Calculations on OsBa2P2 (I4/mmm) (at 4 GPa) with AM05 yield an electronic density of states near the Fermi level (within about 0.2 eV) of 0.479 states/eV per atom, a spin polarisation near the Fermi level of -29.77 % and a maximum spin magnetic moment on a single atom of 0.173 μB.
Calculations on SrPbMgH6 (P3m1) (on the lattice of BaSrMgH6) with PET-MAD-S 1.6 (machine-learned potential) yield a polycrystalline shear modulus in the Voigt-Reuss-Hill approximation of 11.18 GPa, a modulus of elasticity (Hill average) of 29.08 GPa, a stiffness matrix element C11 of 48.99 GPa, a stiffness matrix element C12 of 18.52 GPa, a stiffness matrix element C13 of 10.11 GPa and a stiffness matrix element C33 of 44.53 GPa.
Calculations on Pb4CoRu3La2 (P-4m2) with HSE06 yield an atomic volume of 23.0 Å³ per atom.
Calculations on Hg3Cd5S8 (P3m1) (ordered, space group P3m1, 25% unlike pairs) with LDA yield an atomic volume of 24.2 Å³ per atom.